Calculated properties

We ran r²SCAN+rVV10 on AuIrLa2(211) [Fm-3m, #225] and found that its work function is 2.95 eV. When the (11-20) surface of Zr5CuSn3 [P63/mcm] is calculated with r²SCAN, the work function is 4.20 eV.